Simulation summary

| Formula | Symmetry | System | Functional | Remark | Result |
|---|---|---|---|---|---|
| HfZrO4 | Pc | C on O's site, on the O site with 1 Hf + 2 Zr neighbours at a mean 2.11 Å, net spin 1 μB at charge +1 and 0 μB at charge 0, in a metastable form at charge +1 | DD-r2SCAN | one charge is never the lowest (negative U); the host also self-traps holes; such values missed their lab check | vertical emission energy if radiative (hole capture at charge 0) 2.29 eV; vertical photoionization energy (hole release from charge +1) 4.51 eV |
| amorphous Ga-Zn oxide (Ga:Zn = 1:2) | - | O atom (bonded to 2 Ga and 2 Zn; 2.58 Å from the defect) at interstitial H (charge -1; as H on metal; nearest metals Zn at 1.6 Å, Zn at 1.7 Å, Ga at 2.7 Å, Zn at 3.0 Å and Ga at 3.5 Å) | LAK on r2SCAN geometries | such values missed their lab check; a learned potential made the glass; usually not the lowest form at this charge; includes a lasting rearrangement of the glass | quadrupole coupling C_Q of ¹⁷O -2.03 MHz |
| AB-type thermal ALD process for Ru on Ru(0001) (A = Ru(MeCp)2, B = N2O) | - | doses: 10 Pa for 2 s then 100 Pa for 10 s, with 5 s purges | a mean-field microkinetic model on r2SCAN+rVV10//rev-vdW-DF2 (worse than guessing on published processes) | this model missed its lab check; the model has no sink for the precursor's carbon, so any that stays limits growth; no growth of Ru, with solid C favoured; that may be false, as this functional puts deposition too far uphill | net Ru growth per cycle (300 °C) 0.042 atoms/nm² |
| R3m phase of InGaZnO4 with sulfur impurities occupying 1.56% of the oxygen lattice sites (7.7×10²⁰ per cm³) | - | Ga and Zn separated into different layers, periodic neutral dopants, 1Ga+3Zn neighbor site, undoped r2SCAN lattice parameters, site sym. 3m, w/o SOC | LAK on r2SCAN geometries | the same calculation in HSE06 missed its lab check; another form is close in energy, and other methods may prefer it | calculated change in the band gap on doping (between the host-like band edges) -0.115 eV |
| OsAl | Pm-3m, No. 221 | freestanding 1.91 nm (110) film, number of atomic layers: 9, T: 300 K, transport axis: [001] | RPBE on rescaled r2SCAN geometries | not checked against measurements | ballistic conductance per width 27.5 G₀/nm; ballistic conductance per cross-sectional area 1.11 ×10¹⁵ S/m²; ratio to the bulk's ballistic conductance per area 0.897; ratio to the bulk's conductivity (at the same constant relaxation time) 0.700 |
| c-silicon | - | C–S complex (C_Si–S_Si), total spin moment of 1 μB in the +1 charge state and 0 μB in the 0 charge state | DFT (r2SCAN) | - | mass-weighted displacement ΔQ between the charge states (+1/0) 0.72 amu^½ Å; largest displacement of an atom between the charge states (+1/0) 0.05 Å |
| hydroxylated α-Al2O3(0001) (15.3 bridging OH nm⁻²) | - | reaction O-H* + SiH2(NMe2)2 → O-SiH2(NMe2)* + HNMe2 (first ligand exchange), cell area 1.37 nm² | transition-state theory on rev-vdW-DF2//r2SCAN+rVV10 | r2SCAN+rVV10 missed its lab check on barriers | log10 of the rate constant of crossing the barrier in s⁻¹ (from the adsorbed state, 100 °C) 5.8; log10 of the rate constant of crossing the barrier in s⁻¹ (from the adsorbed state, 200 °C) 7.1; log10 of the rate constant of crossing the barrier in s⁻¹ (from the adsorbed state, 300 °C) 7.9; log10 of the rate constant of crossing the barrier in s⁻¹ (from the adsorbed state, 400 °C) 8.5 |
| Si3N4/Al0.25Ga0.75N (polar faces) | - | Si atom (bonded to 3 N at 1.71 to 1.79 Å and 1 Se at 2.27 Å; bonded to the added Se; 2.1 Å into the amorphous Si3N4 from the interface at the metal face (0001) of Al0.25Ga0.75N) at an N dangling bond (backed by two Si and one Al) with Se in place of the N (charge 0; 1.4 Å into the amorphous Si3N4 from the interface at the metal face (0001) of Al0.25Ga0.75N) in a stack | hybrid DFT (HSE06) | one small model of the interface | intrinsic-atomic-orbital (IAO) charge of Si (ground state) 1.29 e |